r2SCAN+rVV10 predicts that the (011) surface of C14H28Cu2O20 [P-1] (ending in H (out of H3O2) over half a plane of O, 2 H (out of H4O), H, H2O (out of H4O), half a plane of O, CuO, O, H, H2O2 (out of H3O2) and H, from the bulk band edges) has an electron affinity χ of 4.4 eV.

r2SCAN meta-GGA gives a CuInSeS(101) slab [I2₁2₁2₁] (outermost layer Cu, subsurface Se, from the bulk band edges) an electron affinity χ of 4.9 eV.

r2SCAN+rVV10 predicts that the (100) surface of HgCd2Te2Se [Cmc21] (ending in HgSe over Cd, from the bulk band edges) has an electron affinity χ of 4.9 eV.

r2SCAN meta-GGA gives a Zr₆O₁₁(011) slab [Pmm2] (outermost layer O, subsurface 2 Zr, from the bulk band edges) an electron affinity χ of 2.8 eV.

HSE06 hybrid DFT gives the (001) surface of La2ScRhO6 [P21/c] (ending in half a plane of La2O2 over 2 O, from the bulk band edges) an electron affinity χ of 0.3 eV.

r2SCAN meta-GGA predicts that the (001) surface of AgBiCu2F8 [I422] (ending in half a plane of Cu over 4 F, from the bulk band edges) has an electron affinity χ of 5.3 eV.

HSE06 hybrid DFT predicts that the (010) surface of Rb2AgNbS4 [Fddd] (ending in 2 S over Rb2AgNb, from the bulk band edges) has an electron affinity χ of 2.9 eV.

HSE06 hybrid DFT gives a Mg₄P₆ON₁₂(110) slab [I-43m] (outermost layer half a plane of P, subsurface 2 N, from the bulk band edges) an electron affinity χ of 2.1 eV.

r2SCAN+rVV10 gives a ZrSnF₆(011) slab [P2/c] (outermost layer F, subsurface F and ZrF, from the bulk band edges) an electron affinity χ of 3.3 eV.

HSE06 hybrid DFT predicts that a Ba₂SnS₄(010) slab [Ama2] (outermost layer half a plane of Ba, subsurface S, from the bulk band edges) has an electron affinity χ of 1.4 eV.

r2SCAN meta-GGA predicts that a tetragonal zircon bismuth vanadium tetraoxide(110) slab [I4₁/amd] (outermost layer 2 O, subsurface BiV, from the bulk band edges) has an electron affinity χ of 5.0 eV.

r2SCAN meta-GGA predicts that the (100) surface of HfV2O7 [Pa-3] (ending in O over V, from the bulk band edges) has an electron affinity χ of 6.2 eV.

HSE06 hybrid DFT predicts that the (101) surface of CsReO4 [Pnma] (ending in O over Cs, from the bulk band edges) has an electron affinity χ of 1.9 eV.

r2SCAN+U gives a (11-20) slab of strontium nickelate (SrNiO₃) [P6₃mc] (outermost layer O, subsurface SrNiO, from the bulk band edges) an electron affinity χ of 4.7 eV.

r2SCAN meta-GGA predicts that the (001) surface of KSrNb2O6F [Immm] (ending in K over 2 O, from the bulk band edges) has an electron affinity χ of 2.3 eV.

HSE06 hybrid DFT predicts that the (100) surface of Ag4(SO4)Te [P213] (ending in 2 O over Ag, from the bulk band edges) has an electron affinity χ of 5.0 eV.

r2SCAN meta-GGA gives a Cu₃Mo₂O₉(121) slab [P-1] (outermost layer half a plane of O, subsurface Cu, from the bulk band edges) an electron affinity χ of 5.6 eV.

r2SCAN meta-GGA gives the (010) surface of MgZn2O3 [Imm2] (ending in ZnO over MgO, from the bulk band edges) an electron affinity χ of 4.4 eV.

r2SCAN meta-GGA predicts that a Ta₂MoO₆(100) slab [C2/m] (outermost layer Mo, subsurface O, from the bulk band edges) has an electron affinity χ of 3.6 eV.

r2SCAN+rVV10 predicts that a Cs₃Y₂Br₉(01-12) slab [R-3c] (outermost layer Br, subsurface Cs, from the bulk band edges) has an electron affinity χ of 2.8 eV.

HSE06 hybrid DFT gives a Zr₂Ni₂GaBi(112) slab [I-42d] (outermost layer Zr, subsurface Zr and 2 Ni, from the bulk band edges) an electron affinity χ of 3.0 eV.

HSE06 hybrid DFT predicts that the (111) surface of Sr3Sn2O7 [Cmcm] (ending in half a plane of Sr over O, from the bulk band edges) has an electron affinity χ of 1.3 eV.

HSE06 hybrid DFT gives a Hf₂Pd₂InBi(101) slab [I-42d] (outermost layer HfBi, subsurface Pd and HfIn, from the bulk band edges) an electron affinity χ of 3.7 eV.

r2SCAN meta-GGA predicts that a LaFeN₂(10-10) slab [P3₁21] (outermost layer N, subsurface La, from the bulk band edges) has an electron affinity χ of 2.2 eV.

HSE06 hybrid DFT predicts that an ordered Ge₀.₅Si₀.₅O₂(01-11) slab [P3₁21] (outermost layer half a plane of GeO₂, subsurface GeO₂ and Si, from the bulk band edges) has an electron affinity χ of 3.0 eV.

HSE06 hybrid DFT gives a CuGa₃As₂Te₂(114) slab [P-4m2] (outermost layer CuGa₃As₂Te₂, subsurface CuGa₃As₂Te₂, from the bulk band edges) an electron affinity χ of 4.1 eV.

r2SCAN meta-GGA gives a CuZn₂InSe₄(101) slab [I-42m] (outermost layer half a plane of Cu, subsurface Se, from the bulk band edges) an electron affinity χ of 4.6 eV.

r2SCAN+rVV10 predicts that a Cu₃In₃SiSe₈(102) slab [P-4] (outermost layer Se, subsurface Cu and In₂Se₃, from the bulk band edges) has an electron affinity χ of 4.8 eV.

HSE06 hybrid DFT predicts that the (100) surface of Ga3AlP4 [P-43m] (ending in half a plane of Ga over 2 P, from the bulk band edges) has an electron affinity χ of 3.1 eV.

When SnSe2 (P-3m1) is measured, the electron affinity is 5.18 eV (n-type). HSE06 hybrid DFT gives a 1T-stannic selenide(01-13) slab [P-3m1] (outermost layer Se, subsurface Sn, from the bulk band edges) an electron affinity χ of 5.1 eV.

HSE06 hybrid DFT predicts that the (010) surface of Zn3WN4 [Pmn21] (ending in Zn2N2 over ZnWN, from the bulk band edges) has an electron affinity χ of 2.3 eV.

HSE06 hybrid DFT gives the (100) surface of orthorhombic FeGaO3 [Pna21] (ending in O (out of 3 O) over 2 O (out of 3 O) and Fe2Ga2O3, from the bulk band edges) an electron affinity χ of 4.4 eV.